## polar orthorhombic Hf0.5Zr0.5O2 (space group Pca2_1) with 3.12% of the cations replaced by Ga and 1.56% of the anions replaced by F, cell and ions relaxed to zero stress, single Zr16Hf15GaO63F SQS cell
r²SCAN+rVV10 results
mean polar displacement of the anions from their fluorite sites: 0.275 angstrom

## O-deficient orthorhombic Pca2_1 Hf0.5Zr0.5O2 with uncompensated vacancies on 1.56% of the O sites, (111) film, in-plane biaxial strain +2%, a single quasi-random Hf16Zr16O63 configuration
r²SCAN+rVV10 results
mean polar displacement of the anions from their fluorite sites: 0.274 angstrom